Calculated properties

When (CH3)3CN adsorbed on Mo(321) (simulation cell of 1.11 nm² in the surface plane) is calculated with rev-vdW-DF2 (remark: not checked against measurements), the coverage-dependent average formation energy per adsorbate, θ = 0.9 nm⁻², relative to CH4, NH3 and H2 in the gas phase is 0.81 eV, the coverage-dependent average formation energy per adsorbate, θ = 1.8 nm⁻², relative to CH4, NH3 and H2 in the gas phase is 0.80 eV, the coverage-dependent average formation energy per adsorbate, θ = 2.7 nm⁻², relative to CH4, NH3 and H2 in the gas phase is 0.85 eV, the coverage-dependent average formation energy per adsorbate, θ = 3.6 nm⁻², relative to CH4, NH3 and H2 in the gas phase is 0.96 eV and the coverage-dependent average formation energy per adsorbate, θ = 4.5 nm⁻², relative to CH4, NH3 and H2 in the gas phase is 1.53 eV.